Computed values

gas-phase reaction SeF2 + H2O → SeF(OH) + HF by ωB97M-V//PBE0-D3(BJ) (remark: not checked against measurements; the barrier from the reactants' complex may be much higher) → activation enthalpy at 298 K (one step, from separated reactants) 106.4 kJ/mol, Gibbs energy of activation at 298 K and 1 bar (one step, from separated reactants) 150 kJ/mol, Gibbs energy of activation at 500 K and 1 bar (one step, from separated reactants) 180 kJ/mol, Gibbs energy of activation at 700 K and 1 bar (one step, from separated reactants) 210 kJ/mol
wurtzite AlN with Mg on 16.7% of the cation sites and Si on 16.7% of the cation sites, (0001) film at -1% biaxial strain, one quasi-random Al32Mg8Si8N48 cell, single domain by DFT-PBEsol (remark: the same calculation in r2SCAN+rVV10 missed its lab check) → piezoelectric constant d33,f of a clamped film (along its normal) 3.82 pm/V
rutile-type TiO$_{2}$ with 1 Si substituted for Ti per 8 formula units, (110)-oriented film under 0% biaxial strain, space group C2/m by DD-PBE0 on r2SCAN+rVV10 geometries (remark: not checked against measurements; for one orientation of the dopants) → theoretical band gap 3.14 eV
titanium disilicide (Fddd, no. 70), Nb diffusing interstitially, cell setting with a < b < c by optB86b-vdW on r2SCAN geometries (remark: not checked against measurements; a lower, disordered structure isn't counted) → migration barrier (along [101]) 1.53 eV, migration barrier (in all three dimensions) 1.63 eV, solution energy at the highest saddle (against bulk Nb) 4.13 eV, energy of the true interstitial above the lowest form, where it takes a host atom's site 0.29 eV, migration barrier as a true interstitial, never resting on a host atom's site 1.33 eV